{"formula": "Li₄Mg₂SiGe", "sg": "Cmm2, orthorhombic", "case": "neutral vacant magnesium site (site 3 of 3), 32-atom cell", "xc": "DFT (r2SCAN)", "remark": "doubtful: the result may have an error that comes from the set-up or the analysis", "mean radial displacement of the defect's first coordination shell (positive outward) [Å]": -0.251}
{"formula": "hafnium zirconium sulfide HfZr₂S₆", "sg": "P-3m1, trigonal", "case": "neutral antisite zirconium on the hafnium sublattice, 36-atom cell, from the pure elements", "xc": "DFT (r2SCAN)", "E_form [eV]": -0.2}
{"formula": "rubidium cadmium zinc oxide Rb₂CdZn₂O₄", "sg": "C2/m, monoclinic", "case": "(110) surface, 13.1 Å film", "xc": "N12-SX", "remark": "doubtful: the cells may differ in a second way, such as a distortion that only some of them made, so their differences needn't come from the stated change", "calculated bandgap energy [eV]": 2.9}
{"formula": "In₂GaP₂As", "sg": "I-4m2, tetragonal", "xc": "hybrid DFT (HSE06)", "atomic volume [Å³ per atom]": 25}
{"formula": "FrRb2Br3", "sg": "P-3m1", "case": "(10-10) surface, 8.6 Å film", "xc": "hybrid DFT (HSE06)", "calculated smallest direct gap [eV]": 3.966}
{"formula": "Ag₄Hg₂Ge₂TeS₃Se₄", "sg": "P1, triclinic", "xc": "DFT (PBEsol)", "atomic volume [Å³ per atom]": 25}
{"formula": "cesium vanadium oxide Cs₂V₅O₁₃", "sg": "I4mm, tetragonal", "xc": "DFT (PBEsol)", "remark": "doubtful: the moment doesn't fit the electron count, so bands are partly filled on this k-mesh", "maximum atom-resolved spin moment [Bohr magnetons]": 0.349}
{"formula": "Hf₃PdNi₂Al₃ intermetallic", "sg": "P-62m, hexagonal", "xc": "PET-OMat-S (machine-learned potential)", "atomic volume [Å³ per atom]": 16}